1. Ca2BiAsO6 [Cmc21], Zr substituting for Bi, 1 in 4: r2SCAN net magnetic moment of the simulation cell (spin only) 1 μ_B, max. atomic spin moment m_s 0.254 μ_B
2. Al7 As3 P4 [#1], neutral P vacancy defect (v(P)) (site 2 of 2), 28-atom supercell: LDA (remark: doubtful: the moment doesn't fit the electron count, so bands are partly filled on this k-mesh) net magnetic moment of the simulation cell (spin only) 0.730 μ_B, max. atomic spin moment m_s 0.040 μ_B
3. Mg2 O4 Si1 [#164], Mn-for-Mg substitution (Mn(Mg)) (site 1 of 2), 1 in every 12 substituted: AM05+U net magnetic moment of the simulation cell (spin only) 5 μ_B, max. atomic spin moment m_s 4.681 μ_B
4. As1 Ga1 In5 P5 [#25], neutral In vacancy defect (v(In)) (site 3 of 5), 24-atom supercell: PBEsol (remark: doubtful) net magnetic moment of the simulation cell (spin only) 0.001 μ_B, max. atomic spin moment m_s 0.000 μ_B
5. CuAu-ordered CuInS2 [P-4m2], Ru substituting for In, 1 in 8: r2SCAN net magnetic moment of the simulation cell (spin only) 1 μ_B, max. atomic spin moment m_s 0.648 μ_B
6. Cd1 Pb1 Rb2 [#63], neutral Rb vacancy defect (v(Rb)), 32-atom supercell: HSE06 (remark: doubtful) net magnetic moment of the simulation cell (spin only) 1 μ_B
7. Ag3 Cl16 Cr3 Rb6 Se2 [#1], intermediate pair: HLE17 (remark: doubtful) net magnetic moment of the simulation cell (spin only) 7 μ_B, max. atomic spin moment m_s 3.267 μ_B
8. Cl4 Fe1 Pd1 [#82], Cr-for-Fe substitution (Cr(Fe)), 1 in every 4 substituted: r2SCAN (remark: doubtful) net magnetic moment of the simulation cell (spin only) 14.07 μ_B
9. ilmenite-type CuVO3 [#148], Pb-for-vanadium substitution (Pb(V)), 1 in every 8 substituted: r2SCAN+rVV10 net magnetic moment of the simulation cell (spin only) 1 μ_B, max. atomic spin moment m_s 0.319 μ_B
10. Al3 As1 Ga1 P3 [#6], neutral antisite Al on the P sublattice (Al(P)) (next to 3 Al and 1 Ga), 32-atom supercell: r2SCAN (remark: doubtful: the moment doesn't fit the electron count, so bands are partly filled on this k-mesh) net magnetic moment of the simulation cell (spin only) 1.499 μ_B, max. atomic spin moment m_s 0.140 μ_B
11. Mg1 N4 Sc2 Sn1 [#25], Cd-for-Sc substitution (Cd(Sc)) (site 1 of 2), 1 in every 8 substituted: PBEsol (remark: doubtful: the moment doesn't fit the electron count, so bands are partly filled on this k-mesh) net magnetic moment of the simulation cell (spin only) 0.629 μ_B, max. atomic spin moment m_s 0.112 μ_B
12. rock-salt CdS [#225], Gd-for-Cd substitution (Gd(Cd)), 1 in every 16 substituted: r2SCAN (remark: doubtful) net magnetic moment of the simulation cell (spin only) 7.776 μ_B, max. atomic spin moment m_s 6.989 μ_B
13. As5 Ga2 In6 Sb3 [#8], neutral Sb vacancy defect (v(Sb)) (site 1 of 3), 32-atom supercell: r2SCAN+D4 (remark: doubtful: the moment doesn't fit the electron count, so bands are partly filled on this k-mesh) net magnetic moment of the simulation cell (spin only) 0.569 μ_B, max. atomic spin moment m_s 0.101 μ_B
14. KErS2 (potassium erbium sulfide) [R-3m, rhombohedral], lead dopant on an erbium site, 1-in-7 replacement: PBEsol net magnetic moment of the simulation cell (spin only) 17 μ_B, max. atomic spin moment m_s 2.759 μ_B
15. PbCd3Se4 [Pm], As substituting for Se (site 1 of 4), 6.25% As: r2SCAN+rVV10 net magnetic moment of the simulation cell (spin only) 0.926 μ_B, max. atomic spin moment m_s 0.146 μ_B
16. scheelite-type CaMoO4, Ru-for-Mo substitution (Ru(Mo)), 1 in every 4 substituted: PBEsol (remark: doubtful: it relaxed to a cell whose proportions differ from the given one's by over 8%) net magnetic moment of the simulation cell (spin only) 2 μ_B, max. atomic spin moment m_s 1.053 μ_B